Computed values

orthorhombic NbWMo (Fmm2, #42) / r2SCAN (remark: metallic, and in good metals electrons carry most of the heat) / B/G ratio 2.37 / vl 5.60 km s⁻¹ / transverse elastic wave velocity vt 2.91 km s⁻¹ / mean sound velocity vm 3.26 km s⁻¹ / characteristic Debye temperature Θ 381 K / amorphous limit of the lattice thermal conductivity 0.98 W/(m K)
monoclinic C8H22Br2Si3 (C2/c, #15) / r2SCAN+rVV10 / mean Si Bader volume 10.0 Å³ / mean C Bader volume 13.8 Å³ / mean H Bader volume 7.1 Å³ / mean Br Bader volume 38.1 Å³
ScMn2Si2 (I4/mmm) / r2SCAN (remark: metallic, and in good metals electrons carry most of the heat) / κe at room temperature (Wiedemann–Franz, PBEsol) 24 W/(m K) / B/G ratio 1.70 / vl 7.13 km s⁻¹ / transverse elastic wave velocity vt 4.09 km s⁻¹ / mean sound velocity vm 4.55 km s⁻¹ / characteristic Debye temperature Θ 553 K / amorphous limit of the lattice thermal conductivity 1.4 W/(m K)
hexagonal LaInAl (P-6m2, #187) / r2SCAN / electric field gradient Vzz at La 2.26 ×10²¹ V/m² / quadrupole asymmetry parameter for lanthanum 0.00 / abs(CQ) for La 11.3 MHz / max. NQR freq. (La) 2.42 MHz / electric field gradient Vzz at In 2.02 ×10²¹ V/m² / quadrupole asymmetry parameter for indium 0.00
triclinic KCu2MnCl8 (P-1, #2) / r2SCAN+U+rVV10 / computed minimum direct band gap 0.47 eV
triclinic C14H23NO2 (P-1, #2) / r2SCAN+rVV10 shifted to the HSE06 gap / static refractive index n(0) 1.65 / optical permittivity ε_opt 2.73 / refractive index at a wavelength of 589 nm 1.67 / birefringence in the long-wavelength limit 0.073 / Δn at 589 nm 0.079 / Abbe no. 63
trigonal YScCF2 (P3m1, #156) / r2SCAN / 2p-projected electron count per F site in the occupied bands 5.6 / centroid of the occupied F 2p PDOS (E_VBM = 0) -6.55 eV
monoclinic Sc2PtGe (P21/m, #11) / r2SCAN / density of states at the Fermi level 0.12 per eV per atom